First-principles data

formula  system  theory  remark  result
clean Si(001)-2×1  band of the Si-C stretch of CH3 bonded to Si (mixed with the wag of SiH2 bonded to C and Ge; one mode per cell) at the reacting site after the step SiH3CH3(g) → SiH2CH3* + H* (at neighbouring atoms of two dimers in one row (bare Ge and bare Ge)), 2.4 nm² cell  rev-vdW-DF2  the product may have lower forms  harmonic wavenumber 683 cm-1
α-quartz SiO2  oxygen–germanium complex (O_{i}–Ge_{Si}), charge 0, C1 symmetry, local vibrational mode: the only one, an asymmetric O-O-Si stretch, in a phonon gap  DFT (r2SCAN)  its lab check passed, but had no case like this  harmonic wavenumber 975 cm-1; harmonic wavenumber (¹⁸O in place of ¹⁶O at the defect's O) 948 cm-1; harmonic wavenumber (¹⁸O in place of ¹⁶O at an O 1.48 Å from the defect's O) 958 cm-1